First-principles data

monoclinic hafnia, (In_Hf–Si_Hf) defect complex, charge 0, spin 1/2, about C1 symmetry, nucleus: Hf with 7 O at 2.02 to 2.33 Å, 3.54 Å from the atom with the most spin
functional: HSE06 hybrid DFT
remark: a lower, rearranged state exists; the isotropic part lacks core polarization
isotropic ¹⁷⁷Hf hyperfine coupling a: -9.49 MHz
axial ¹⁷⁷Hf hyperfine coupling b (A∥ = a + 2b): 0.70 MHz

HZO (Pc), (Al_Zr–W_Hf) defect complex, polar orthorhombic phase, Hf and Zr in alternate (001) planes, charge 0, spin 1/2, about C1 symmetry, nucleus: Hf with 7 O at 2.06 to 2.30 Å, 3.44 Å from the atom with the most spin
functional: HSE06 hybrid DFT
remark: hardly checked against measurements for such a metal; the isotropic part lacks core polarization
isotropic ¹⁷⁷Hf hyperfine coupling a: 16.5 MHz
axial ¹⁷⁷Hf hyperfine coupling b (A∥ = a + 2b): 0.90 MHz

zircon-type hafnium silicate, (B_Si–P_Si) defect complex, charge -1, spin 1/2, about C1 symmetry, nucleus: Hf with 8 O at 2.11 to 2.27 Å, 3.48 Å from the atom with the most spin
functional: r²SCAN on HSE06 geometries
remark: this charge is never the stable one; the isotropic part lacks core polarization
isotropic ¹⁷⁷Hf hyperfine coupling a: -8.43 MHz
axial ¹⁷⁷Hf hyperfine coupling b (A∥ = a + 2b): 0.33 MHz